compound; space group; functional; G-modulus [GPa]; Young modulus [GPa]
HgTi2N2Cl4; Pc, No. 7; r2SCAN+rVV10; 16; 41
marcasite-type sodium superoxide; -; DFT-r2SCAN; 11; 31
YRh3Si2; Imma, No. 74; DFT-r2SCAN; 103; 262
Ba3MoB2O9; Cm, No. 8; DFT-r2SCAN; 30; 79
Pa2CuGa6; Fm-3m, No. 225; DFT-r2SCAN; 42; 110
Mg2Ni3O5; R-3m, No. 166; DFT-r2SCAN; 115; 288
WMnB; P-62m; DFT-PBE; 181; 455
LaMn2Al2B; P4/mmm, No. 123; DFT-PBE; 82; 197
Sc3Cu2Be13; P6/mmm, No. 191; DFT-PBE; 83; 200
Ir4GeSi3; Pm; DFT-r2SCAN; 70; 188
ScOs2; P63/mmc; DFT-r2SCAN; 64; 177
Tl2Pt3SeS3; P-1, No. 2; r2SCAN+rVV10; 19; 52
half-Heusler GdPtBi; -; DFT-r2SCAN; 44; 114
double perovskite LiBa2ReO6; Fm-3m; DFT-r2SCAN; 48.9; 125
LiCoAl2; Fm-3m, No. 225; DFT-r2SCAN; 77; 191
Pb2MoO5; C2/m; DFT-r2SCAN; 16; 42
LaRu2AsP; P4/nmm, No. 129; DFT-r2SCAN; 59; 152
Cs2CuBr2Cl2; I4/mmm, No. 139; r2SCAN+rVV10; 6; 15
RbBaBi; P6_3/mmc, No. 194; r2SCAN+rVV10; 14.9; 36.7
Mg2In6Bi; P-31m, No. 162; DFT-PBE; 4; 11
EuMn2As2; P-3m1, No. 164; DFT-r2SCAN; 40.9; 99
ScPtAuIn; F-43m, No. 216; DFT-PBE; 27.6; 77
PrCo3B2; P6/mmm, No. 191; DFT-PBE; 107; 272
Li2HgSiO4; I-42m, No. 121; DFT-r2SCAN; 43; 112
Hf3GeB4; P-6m2, No. 187; DFT-PBE; 151; 359
MgGa3; I4/mmm, No. 139; DFT-PBE; 13; 35
PdGeS; P213; r2SCAN+rVV10; 66; 168
BaSrV2O6; Fm-3m, No. 225; DFT-r2SCAN; 110; 277
lithium zinc antimonide (LiZnSb); F-43m, No. 216; DFT-r2SCAN; 31.6; 78
Ag2SnSbSe4; R-3m, No. 166; DFT-r2SCAN; 24; 63
Nb4GeAs3; C2, No. 5; DFT-r2SCAN; 91; 230
RuNb4N3H2; P-6m2, No. 187; DFT-r2SCAN; 195; 481